First-principles data

Q: What does DFT-r2SCAN give for the (001) face of Sr2CaZn2 intermetallic (I4/mmm)?
A: The adsorption energy of whole N2 in r2SCAN is -0.83 eV.

Q: What does DFT-r2SCAN give for Ho3Cu3AlSi2 (Pnma)?
A: The shear modulus is 61 GPa and the Young's modulus is 151 GPa.

Task: estimate the DFT-r2SCAN result for Mn3NiGe3 (Pnma).
Answer: largest atomic moment 3.52 μB, magnetisation 1.13 T, size of the spin polarisation at Fermi level 28 % and lead of parallel spins over the best other order 13 meV per magnetic atom

Task: estimate the DFT-r2SCAN result for the (311) face of ScTiN (scandium titanium nitride) (F-43m).
Answer: surface energy 1.9 J/m2

Task: estimate the DFT-r2SCAN result for the (401) face of YHf2Re6 intermetallic (Cmcm).
Answer: surface energy 3.0 J/m2

Q: What does DFT-r2SCAN give for the (112) face of Rb2ScAl9C2Se12 (P-4m2)?
A: The surface energy is 0.7 J/m2.

Q: What does r2SCAN+U give for MoO3 (molybdenum oxide) (I-43m)?
A: The density is 4.23 g/cm³ and the energy above competing phases is 9 meV/atom.
When MoO3 (rhombic, Pnma) is measured, the density is 4.7 g/cm³.

Task: estimate the HSE06+D3 result for famatinite-type In0.75Ga0.25As (I-42m).
Answer: volume 26 Å³/atom

Q: What does DFT-r2SCAN give for the (001) face of ZrRh2SnSb2 (zirconium rhodium tin antimonide) (P-4m2)?
A: The adsorption energy of whole H2 in r2SCAN is -0.46 eV.

Q: What does DFT-r2SCAN give for NdMnGe (neodymium manganese germanide) (P4/nmm)?
A: The formation energy is -0.7 eV/atom.

Task: estimate the DFT-r2SCAN result for the (02-21) face of LuAg4Sc3S8 (lutetium silver scandium sulfide) (R3m).
Answer: surface energy 0.6 J/m2

Q: What does r2SCANh give for NaGdZn6V16O48 (P1)?
A: The formation energy is -2.4 eV/atom.

Task: estimate the DFT-r2SCAN result for MgHf14N14Cl14 (R-3).
Answer: shear modulus 30 GPa and Young's modulus 77 GPa

Q: What does HSE06+D3 give for wurtzite MgTe (P63mc)?
A: The theoretical band gap is 3.6 eV.
Experiment gives it a band gap of 3.49 eV (β, wurtzite, direct).

Q: What does r2SCAN+rVV10 give for ordered Hg0.8Cd0.2Se (I-4m2)?
A: The shear modulus is 13 GPa and the Young's modulus is 35 GPa.

Task: estimate the r2SCAN+D4 result for the (0001) face of La3N2F2 (R-3m).
Answer: surface energy 0.1 J/m2